DFT results

Formula; Space group; System; Method; Remark; Result
CaMg(AsO4)F; C2/c; hydrogen at an interstitial site, in the growth that favours it most; r2SCAN with HSE06 band edges; -; midgap formation energy 0.87 eV
Rb2SbB3O8; P21/c; Ba on Rb's site, site 4e at 0.21 0.1 0.42; DFT-HSE06; -; "transition level (+/-) above E_v 4.09 eV; transition level (+/-) below E_c 1.58 eV"
Y2Co12P7(0001) surface; P-6; YCo6P3 termination above YCo6P4; DFT-r2SCAN; -; E_vac − E_F 4.24 eV
Cd4Te2SeS(110) surface; I-42m; Cd2SeS termination above Cd2Te2, from the bulk band edges; DFT-HSE06; -; electron affinity 4.45 eV
Ba2SmNbO6; Fm-3m; (100) surface, ending in O over 2 Ba, from the bulk band edges; DFT-HSE06; 4f levels left out; VBM depth below vacuum 5.10 eV
FeRh4Si2(0001) surface; R-3m; Rh termination above Si; DFT-r2SCAN; -; isotropic surface stress f (tensile positive) 0.5 N/m
BaSc2Te4; Pnma; N on Te's site, site 4c at 0.09 0.25 0.57, in the growth that favours it most; r2SCAN+rVV10 with HSE06 band edges; -; midgap formation energy 1.63 eV
rutile TiO2; P42/mnm; interstitial tungsten diffusion, 6+ charge state; DFT-r2SCAN; -; "migration barrier in the (0 0 1) plane 1.41 eV; upper-bound estimate of the three-dimensional migration energy barrier 1.94 eV"